First-principles data

Tl2GeF4 in Fmm2, no. 42 was studied in DFT-r2SCAN, where its band gap Eg neglecting spin-orbit coupling (r2SCAN) equals 2.96 eV.